Simulation summary

Cu₂GeTe₃ (copper germanium telluride) in Cm, Zn atom occupying a Ge lattice site, 1-in-5 replacement by r2SCAN+SOC (remark: doubtful: it includes the strain energy of another functional's geometry) -> substitution energy -0.9 eV
LaTiAlGe₂ in I-4m2, vanadium atom occupying a Ti lattice site, 1-in-5 replacement by LDA (remark: doubtful: it includes the strain energy of another functional's geometry) -> substitution energy 1.1 eV
Sc6As2Te3Se in P-1, Cl substituting for Te (site 1 of 2), 1 in 9 by PBEsol -> substitution energy -0.1 eV
PtGaSi in F-43m, Sb substituting for Si, 1 in 8 by SevenNet-l3i5 (machine-learned potential) -> substitution energy 0.3 eV
Ti₄MoC₅ in R-3m, Hf atom occupying a Ti lattice site (site 1 of 2), 1-in-16 replacement by PET-MAD-S 1.6 (machine-learned potential) -> substitution energy 0.1 eV
ordered W₀.₂₅Mo₀.₇₅Se₁.₅Te₀.₅ in Cm, As atom occupying a Se lattice site (site 1 of 3), 1-in-12 replacement by vdW-DF3-opt1 -> substitution energy 1.3 eV
Sn₄Si₄CGe₇ in P1, Sb atom occupying a Si lattice site (site 4 of 4), 1-in-8 replacement by BEEF-vdW (remark: doubtful: it includes the strain energy of another functional's geometry) -> substitution energy 0.6 eV
La₄PtSeS₂ in P2/m, I atom occupying a Se lattice site, 1-in-4 replacement by r²SCAN -> substitution energy 2.0 eV
Si8Ge3Sn5 in P1, As substituting for Sn (next to 1 Ge and 3 Si), 1 in 10 by r2SCAN+SOC (remark: doubtful: it includes the strain energy of another functional's geometry) -> substitution energy 0.5 eV
Cs2Te3 in Immm, Sb substituting for Te (4-fold site), 1 in 21 by PET-OMat-S (machine-learned potential) -> substitution energy 0.5 eV
Au₅Ag₅Sn₂ in C2/m, Ga atom occupying a Sn lattice site, 1-in-6 replacement by HSE06 -> substitution energy -0.1 eV
RhPd3Te6 in R3, Cl substituting for Te (site 2 of 2), 1 in 18 by r²SCAN -> substitution energy -0.4 eV